Mg-doped rutile TiO$_{2}$ with 1 Mg replacing Ti and 1 O vacancy per 8 formula units, lowest-energy configuration found, (101) film epitaxially strained to IrO$_{2}$, space group P1, ideal rutile axes, single domain at 0 K and constant strain | DFT (PBEsol) (remark: the same calculation in r2SCAN+rVV10 missed its lab check; for one orientation of the dopants; the cell is polar, so this may be a frozen ferroelectric's response; undoped rutile TiO2 comes out much too soft) | lowest principal value of the static dielectric constant κ 63.6 | middle eigenvalue of ε$_{static}$ 78.6 | highest principal value of the static permittivity tensor 118
a (101) superlattice of rutile TiO2 and HfO2, 2 and 1 cation planes in turn, stress-free, space group P21/c, the ideal rutile cell's axes, single domain at 0 K and fixed strain | r2SCAN+rVV10 with PBEsol's Born charges and ε∞ (remark: this method missed its lab check; the rutile cell can't hold a distortion that may lower it; undoped rutile TiO2 comes out much too soft) | lowest principal value of the static dielectric constant κ 72.1 | middle eigenvalue of ε$_{static}$ 196 | highest principal value of the static permittivity tensor 230
oxygen-deficient Al-doped rutile TiO$_{2}$ (4 Ti-site Al and 2 O vacancies in 16 f.u.), lowest arrangement found, stress-free, space group C2/m, the ideal rutile cell's axes a ≤ b, single domain at 0 K and fixed strain | DFT-LDA (remark: the same calculation in r2SCAN+rVV10 missed its lab check; undoped rutile TiO2 comes out much too soft) | lowest principal value of the static dielectric constant κ 18.3 | middle eigenvalue of ε$_{static}$ 24.5 | highest principal value of the static permittivity tensor 47.0
rutile TiO$_{2}$ with 1 Ti replaced by Mg and 2 interstitial hydrogen in a supercell of 8 formula units, lowest-energy ordering found, stress-free Cm structure, ideal rutile setting with a ≤ b, clamped single-domain response at 0 K | DFT (PBEsol) (remark: the same calculation in r2SCAN+rVV10 missed its lab check; undoped rutile TiO2 comes out much too soft) | lowest principal value of the static dielectric constant κ 38.4 | middle eigenvalue of ε$_{static}$ 45.3 | highest principal value of the static permittivity tensor 102
rutile TiO$_{2}$ supercell (8 formula units) with 1 Ce substituting for Ti, stress-free, space group Cm, the ideal rutile cell's axes a ≤ b, single domain at 0 K and fixed strain | r2SCAN+rVV10 with PBEsol's Born charges and ε∞ (remark: this method missed its lab check; functionals disagree on how polar it is; the cell is polar, so this may be a frozen ferroelectric's response; its symmetry isn't settled; undoped rutile TiO2 comes out much too soft) | lowest principal value of the static dielectric constant κ 67.1 | middle eigenvalue of ε$_{static}$ 128 | highest principal value of the static permittivity tensor 198
anatase-phase TiO$_{2}$ with 2 Y substituted for Ti and 1 O atom removed in a cell of 16 formula units, lowest in energy of the arrangements tried, relaxed to σ$_{ij}$ = 0, P1 space group, ideal anatase frame with a ≤ b, one domain, fixed-strain response at 0 K | r2SCAN+rVV10 with PBEsol's Born charges and ε∞ (remark: this method missed its lab check; the anatase cell is probably only metastable; functionals disagree on whether it's polar; the cell is polar, so this may be a frozen ferroelectric's response) | lowest principal value of the static dielectric constant κ 23.3 | middle eigenvalue of ε$_{static}$ 46.2 | highest principal value of the static permittivity tensor 54.1
(001)-stacked superlattice of perovskite-structured SrTiO$_{3}$ and CaZrO$_{3}$, 1 and 1 cation planes in turn, stress-free, space group Pc, pseudocubic axes a ≤ b, single domain at 0 K and fixed strain | DFT (PBEsol) (remark: the same calculation in r2SCAN+rVV10 missed its lab check; a very soft mode makes the permittivity uncertain normal to the layers; the cell is polar, so this may be a frozen ferroelectric's response; omits the quantum motion that keeps real SrTiO3 non-polar) | lowest principal value of the static dielectric constant κ 33.8 | middle eigenvalue of ε$_{static}$ 51.1 | highest principal value of the static permittivity tensor 100
perovskite (SrTiO$_{3}$)_4 containing 1 substitutional Ba at Sr positions, (110) film at +2% biaxial strain, space group Pm, pseudocubic axes a ≤ b, single domain at 0 K and fixed strain | r2SCAN+rVV10 with PBEsol's Born charges and ε∞ (remark: this method missed its lab check; for one orientation of the dopants; the cell is polar, so this may be a frozen ferroelectric's response; omits the quantum motion that keeps real SrTiO3 non-polar) | lowest principal value of the static dielectric constant κ 39.8 | middle eigenvalue of ε$_{static}$ 95.9 | highest principal value of the static permittivity tensor 115
perovskite BaTiO3 with 1 Sc for Ti and 1 Ta for Ti in 8 formula units, lowest arrangement found, stress-free, space group Cm, pseudocubic axes a ≤ b ≤ c, single domain at 0 K and fixed strain | r2SCAN+rVV10 with PBEsol's Born charges and ε∞ (remark: this method missed its lab check; the cell is polar, so this may be a frozen ferroelectric's response) | lowest principal value of the static dielectric constant κ 27.5 | middle eigenvalue of ε$_{static}$ 60.5 | highest principal value of the static permittivity tensor 68.5
perovskite SrTiO$_{3}$:Y,Al (3 Y_Sr + 3 Al_Ti per 8 f.u.), single stress-free SQS, space group P1, pseudocubic axes a ≤ b ≤ c, single-domain response at 0 K and constant strain | DFT-LDA (remark: the same calculation in r2SCAN+rVV10 missed its lab check; the cell is polar, so this may be a frozen ferroelectric's response; omits the quantum motion that keeps real SrTiO3 non-polar) | lowest principal value of the static dielectric constant κ 38.8 | middle eigenvalue of ε$_{static}$ 68.2 | highest principal value of the static permittivity tensor 83.7
rutile polymorph of TiO$_{2}$, (101) film strained 25% of the way to the lattice of RhO2, space group P21/c, the ideal rutile cell's axes, single domain at 0 K and fixed strain | DFT (PBEsol) (remark: the same calculation in r2SCAN+rVV10 missed its lab check; a very soft mode makes the permittivity uncertain normal to the film; functionals disagree over twofold along one direction; its symmetry isn't settled; undoped rutile TiO2 comes out much too soft) | lowest principal value of the static dielectric constant κ 336 | middle eigenvalue of ε$_{static}$ 392 | highest principal value of the static permittivity tensor 1050
perovskite SrTiO$_{3}$ with 1 Y and 1 Ta both substituting for Ti per 8 formula units, lowest-energy configuration found, zero stress, space group P1, pseudocubic axes a ≤ b ≤ c, single-domain response at 0 K and constant strain | DFT (PBEsol) (remark: the same calculation in r2SCAN+rVV10 missed its lab check; the cell is polar, so this may be a frozen ferroelectric's response; omits the quantum motion that keeps real SrTiO3 non-polar) | lowest principal value of the static dielectric constant κ 38.2 | middle eigenvalue of ε$_{static}$ 68.4 | highest principal value of the static permittivity tensor 69.4
perovskite (SrTiO$_{3}$)_8 containing 1 substitutional Cd at Sr positions, zero-stress P$\bar{4}$m2 structure, a$_{pc}$ ≤ b$_{pc}$ ≤ c$_{pc}$, single domain, fixed strain, T = 0 K | DFT-LDA (remark: the same calculation in r2SCAN+rVV10 missed its lab check; functionals disagree on whether it's polar; omits the quantum motion that keeps real SrTiO3 non-polar) | lowest principal value of the static dielectric constant κ 327 | middle eigenvalue of ε$_{static}$ 1040 | highest principal value of the static permittivity tensor 1040
perovskite SrTiO$_{3}$:Ta,N (1 Ta_Ti + 1 N_O per 8 f.u.), lowest-energy configuration found, zero stress, space group P1, pseudocubic axes a ≤ b ≤ c, single-domain response at 0 K and constant strain | DFT (PBEsol) (remark: the same calculation in r2SCAN+rVV10 missed its lab check; a very soft mode makes the permittivity uncertain along one axis; the cell is polar, so this may be a frozen ferroelectric's response; omits the quantum motion that keeps real SrTiO3 non-polar) | lowest principal value of the static dielectric constant κ 106 | middle eigenvalue of ε$_{static}$ 188 | highest principal value of the static permittivity tensor 309
rutile TiO$_{2}$ with 1 Ti replaced by Y and 1 interstitial hydrogen in a supercell of 8 formula units, lowest-energy ordering found, stress-free lattice, symmetry P1, ideal rutile axes chosen so that a ≤ b, single domain, mechanically clamped response at 0 K | DFT-LDA (remark: the same calculation in r2SCAN+rVV10 missed its lab check; undoped rutile TiO2 comes out much too soft) | lowest principal value of the static dielectric constant κ 33.3 | middle eigenvalue of ε$_{static}$ 73.3 | highest principal value of the static permittivity tensor 95.2
Ruddlesden-Popper Ca2HfO4, (001) film at 0% biaxial strain, space group Pbca, the ideal Ruddlesden-Popper cell's axes a ≤ b, single domain at 0 K and fixed strain | DFT (PBEsol) (remark: not checked against measurements) | lowest principal value of the static dielectric constant κ 14.4 | middle eigenvalue of ε$_{static}$ 20.9 | highest principal value of the static permittivity tensor 22.2
perovskite SrTiO3 with 1 Mg for Ti and 2 Nb for Ti in 8 formula units, lowest arrangement found, stress-free, space group P1, pseudocubic axes a ≤ b ≤ c, single domain at 0 K and fixed strain | DFT (PBEsol) (remark: the same calculation in r2SCAN+rVV10 missed its lab check; a very soft mode makes the permittivity uncertain along one axis; functionals disagree over twofold along one direction; the cell is polar, so this may be a frozen ferroelectric's response; its symmetry isn't settled; omits the quantum motion that keeps real SrTiO3 non-polar) | lowest principal value of the static dielectric constant κ 90.0 | middle eigenvalue of ε$_{static}$ 290 | highest principal value of the static permittivity tensor 570
(Al, Cl) co-doped anatase TiO$_{2}$ (1 Al_Ti + 1 Cl_O in 16 f.u.), lowest in energy of the arrangements tried, relaxed to σ$_{ij}$ = 0, P1 space group, ideal anatase frame with a ≤ b, one domain, fixed-strain response at 0 K | DFT (PBEsol) (remark: the same calculation in r2SCAN+rVV10 missed its lab check; the cell is polar, so this may be a frozen ferroelectric's response) | lowest principal value of the static dielectric constant κ 28.2 | middle eigenvalue of ε$_{static}$ 51.5 | highest principal value of the static permittivity tensor 80.7
(110)-oriented rock-salt MgO/BeO superlattice, 4 and 2 cation planes in turn, stress-free, space group P21, pseudocubic axes a ≤ b, single domain at 0 K and fixed strain | r2SCAN+rVV10 with PBEsol's Born charges and ε∞ (remark: not checked against measurements; r2SCAN+rVV10 misses the rise in permittivity seen in real (Be,Mg)O films) | lowest principal value of the static dielectric constant κ 7.20 | middle eigenvalue of ε$_{static}$ 10.2 | highest principal value of the static permittivity tensor 11.1
KNbO$_{3}$ perovskite, (001) film at -1% biaxial strain, space group Cm, pseudocubic axes a ≤ b, single domain at 0 K and fixed strain | DFT (PBEsol) (remark: the same calculation in r2SCAN+rVV10 missed its lab check; functionals give different space groups; the cell is polar, so this may be a frozen ferroelectric's response) | lowest principal value of the static dielectric constant κ 20.3 | middle eigenvalue of ε$_{static}$ 113 | highest principal value of the static permittivity tensor 172
(B, F) co-doped anatase TiO$_{2}$ (1 B_Ti + 1 F_O in 8 f.u.), lowest in energy of the arrangements tried, relaxed to σ$_{ij}$ = 0, P1 space group, ideal anatase frame with a ≤ b, one domain, fixed-strain response at 0 K | DFT-LDA (remark: the same calculation in r2SCAN+rVV10 missed its lab check; the cell is polar, so this may be a frozen ferroelectric's response) | lowest principal value of the static dielectric constant κ 23.6 | middle eigenvalue of ε$_{static}$ 33.9 | highest principal value of the static permittivity tensor 43.3
Nd-doped rutile TiO$_{2}$ with 2 Nd replacing Ti and 1 O vacancy per 8 formula units, lowest-energy ordering found, stress-free lattice, symmetry P1, ideal rutile axes chosen so that a ≤ b, single domain, mechanically clamped response at 0 K | DFT-LDA (remark: the same calculation in r2SCAN+rVV10 missed its lab check; the rutile cell is partly reconstructed; undoped rutile TiO2 comes out much too soft) | lowest principal value of the static dielectric constant κ 11.9 | middle eigenvalue of ε$_{static}$ 29.0 | highest principal value of the static permittivity tensor 31.4
SrHfO$_{3}$ perovskite, biaxially strained (110) film, ε = +2%, Pnma structure, a$_{pc}$ ≤ b$_{pc}$, single domain, clamped (constant strain), T = 0 K | DFT-LDA (remark: not checked against measurements) | lowest principal value of the static dielectric constant κ 27.4 | middle eigenvalue of ε$_{static}$ 29.5 | highest principal value of the static permittivity tensor 40.3
Al-doped CaTiO$_{3}$ perovskite with 1 Al on Ti sites and 1 interstitial hydrogen per 8 f.u., lowest-energy configuration found, zero stress, space group P1, pseudocubic axes a ≤ b ≤ c, single-domain response at 0 K and constant strain | DFT (PBEsol) (remark: the same calculation in r2SCAN+rVV10 missed its lab check; the cell is polar, so this may be a frozen ferroelectric's response; r2SCAN+rVV10 overestimates undoped CaTiO3's permittivity) | lowest principal value of the static dielectric constant κ 96.7 | middle eigenvalue of ε$_{static}$ 189 | highest principal value of the static permittivity tensor 226